DFT results

r2SCAN predicts that Hg4SSe3 (Cm) (remark: without LO-TO splitting) has a maximum zone-center phonon frequency (no LO-TO splitting) of 235 cm-1. PBEsol predicts that Ba$_2$Cu$_2$CoO$_2$Se$_2$ (I4/mmm) has a mean atomic volume of 17.5 Å3/atom. r2SCAN predicts that ordered GeS$_{0.2}$Se$_{0.6}$Te$_{0.2}$ (R3m) has an electron band mass of 0.25 m_e. As measured, unstrained HfO2 (phase not stated) has a smallest direct gap of 5.9 eV. HISS gives HfO2 (P42/nmc) (+2.4% biaxial strain in the (100) plane) a calculated smallest direct gap of 7.132 eV, an elastic strain energy of 11.69 meV atom⁻¹ and a half-trace of the in-plane stress tensor (compression negative) of 6.643 GPa. rMS-RPBEl gives BaNa$_2$Y (P4/mmm) (remark: doubtful: it includes the strain energy of another functional's geometry) a heat of formation of 0.31 eV atom⁻¹. MACE-MPA-0 (machine-learned potential) gives WAg5 (R32) an arithmetic mean of the Voigt and Reuss shear moduli of 43.72 GPa, an E$_{Hill}$ of 116.3 GPa, a second-order elastic constant C$_{11}$ of 188.7 GPa, a second-order elastic constant C$_{12}$ of 87.97 GPa, a second-order elastic constant C$_{13}$ of 72.20 GPa and a second-order elastic constant C$_{33}$ of 185.7 GPa. mTASK predicts that YHOSe (P21/m) has an electron band mass of 1.57 m_e. WC gives Hf$_2$CN (Pmmn) an average DOS within approximately ±0.2 eV of the Fermi level of 0.190 states/eV per atom. HSE06 predicts that WPt$_2$Ni (I4/mmm) has a calculated E$_g$ of 0.00 eV. PET-OMat-S (machine-learned potential) predicts that NbPd (Pmma) has a heat of formation of -0.27 eV atom⁻¹. BEEF-vdW predicts that HfSnO$_4$ (Cmmm) has a mean atomic volume of 12.8 Å3/atom. HSE06+D3 predicts that CdAt$_2$ (R$\bar{3}$m) (at 2 GPa) has a mean atomic volume of 35.9 Å3/atom. PBEsol predicts that RuCu$_4$ (I4/mmm) has a heat of formation of 0.15 eV atom⁻¹. r2SCAN predicts that Mg$_4$SnS$_3$Se$_2$ (Imm2) has an electron band mass of 0.35 m_e. HSE03 gives Li4In3Ga (P4/mmm) a calculated E$_g$ of 0.00 eV. SevenNet-l3i5 (machine-learned potential) gives TiOsGa$_2$ (F$\bar{4}$3m) a mean atomic volume of 14.7 Å3/atom. r2SCAN predicts that SrIrFeGe$_2$ (I$\bar{4}$m2) has a calculated E$_g$ of 0.00 eV. r2SCAN gives WSbO$_4$ (Pnc2) (on the lattice of WBiO4) a calculated E$_g$ of 0.00 eV. LDA gives PbSiGe$_2$ (C2/m) (+3% uniaxial strain along [010]) (remark: without LO-TO splitting) a maximum zone-center phonon frequency (no LO-TO splitting) of 373 cm-1. optB88-vdW gives rutile RuO$_2$ an average DOS within approximately ±0.2 eV of the Fermi level of 0.574 states/eV per atom. PET-MAD-S 1.6 (machine-learned potential) gives CdTl$_4$Sb$_4$Se (R3m) a heat of formation of -0.05 eV atom⁻¹. WC gives YSc$_2$S$_3$ (P$\bar{3}$m1) a compression modulus of 110 GPa. r2SCAN predicts that GeNi3Si2 (P4mm) has an out-of-plane (c-axis) ρλ product of 11.83 10⁻¹⁶ Ω m². M06 predicts that ZnGa$_2$SiN$_4$ (I$\bar{4}$2m) has a calculated E$_g$ of 4.63 eV. r2SCAN predicts that ordered Zn$_{0.2}$Cd$_{0.8}$S$_{0.4}$Te$_{0.6}$ (R3m) has an electron band mass of 0.12 m_e. r2SCAN gives RuAl$_2$ (I4/mmm) (-2.25% uniaxial strain along [110], other dimensions held) (remark: without LO-TO splitting) a maximum zone-center phonon frequency (no LO-TO splitting) of 466 cm-1. LDA gives Ga3AlAs3Sb (R3m) a second-order elastic constant C$_{44}$ of 36.05 GPa, a Poisson's ratio ν$_H$ in the Hill approximation of 0.256, a Vickers hardness predicted by an empirical model of 5.948 GPa, a longitudinal acoustic velocity (polycrystalline average) of 4.844 km/s, an isotropic aggregate V$_S$ of 2.776 km/s and a Debye temperature from elastic constants of 319.8 K. HSE06 gives MgHfN$_2$ (R$\bar{3}$m) a calculated smallest direct gap of 3.168 eV. PBEsol predicts that NbW$_3$Ru$_2$C$_3$ (P3m1) has a compression modulus of 288 GPa. PBEsol+D3(BJ)-ATM predicts that LiTaIrAl (F-43m) (at 12 GPa) has a calculated E$_g$ of 0.27 eV. r2SCAN predicts that AuAgIn$_3$Sn (Pmm2) (at 4.5 GPa) (remark: without LO-TO splitting) has a maximum zone-center phonon frequency (no LO-TO splitting) of 168 cm-1. PBEsol gives CsLiZrF$_6$ (P312) a directionally averaged hole effective mass (harmonic mean) of 2.454 m_e, an arithmetic mean of the Voigt and Reuss shear moduli of 10.00 GPa, an E$_{Hill}$ of 26.24 GPa, a second-order elastic constant C$_{11}$ of 41.24 GPa and a second-order elastic constant C$_{12}$ of 18.72 GPa.